DFT results

| formula | space group | system | method | remark | ΔE_f [eV per atom] | observed |
|---|---|---|---|---|---|---|
| ZnS | P63mc | started as P63mc (form 1) | revPBE | doubtful: it includes the strain energy of another functional's geometry | -0.78 | ZnS (phase not stated): formation enthalpy = -206 kJ/mol (298 K) |
| Au₂Cu₂In₃Sn | Pmm2 | - | PET-OMat-S (machine-learned potential) | - | -0.09 | - |
| ordered WSe₀.₅Te₁.₅ | P3m1 | - | LDA | doubtful: it includes the strain energy of another functional's geometry | -0.21 | - |
| AsGa | P6₃/mmc | - | PBE | - | 0.00 | AsGa (zincblende, F-43m): formation enthalpy = -74.1 kJ/mol (298.15 K) |
| CdO₆PbSe₂ | Pm | - | MACE-MPA-0 (machine-learned potential) | - | -1.12 | - |
| Cr3MoN2 | Imm2 | - | PBE | - | -0.31 | - |
| B₂Ta | P6₃/mmc | - | SevenNet-0 (machine-learned potential) | - | -0.68 | B2Ta (hexagonal, P6/mmm): formation enthalpy = -209.2 kJ/mol (298 K) |
| ordered In₀.₅Ga₀.₂₅Al₀.₂₅O | P-3m1 | - | PBE | - | -1.77 | - |